DFT results

compound & system & method & remark & segregation energy, E$_{seg}$, with the solute at an interstitial site in bulk HfO$_{2}$ as reference (negative for attraction) [eV] \\
\hline
interstitial H at the (-111) twin boundary in monoclinic HfO2 & most stable interstitial site, charge +1, one solute atom per 1.32 nm² & DFT-r2SCAN & not checked against measurements; no finite-size charge correction; the two grains differ in potential & -0.87 \\